Calculated properties

| Formula | System | Theory | Remark | per-cell infrared absorption intensity for light polarized normal to the surface [km/mol] |
|---|---|---|---|---|
| α-cristobalite SiO2(101) with a trimethylsiloxy grafting density of 2.4 nm⁻² and 2.4 OH groups per nm² | band of the rock of CH3 bonded to Si (mixed with the antisymmetric Si-C stretch of CH3 bonded to Si; motion of the slab's own bonds; the 2nd highest in wavenumber of 3 such; 6 modes per cell) at the reacting site after the step O-H* + SiMe3(NMe2) → O-SiMe3* + HNMe2, 1.6 nm² cell | rev-vdW-DF2 | not checked against measurements; one of several forms of this termination; the product may have lower forms; less sure, as it couples to atoms that were held | 29 |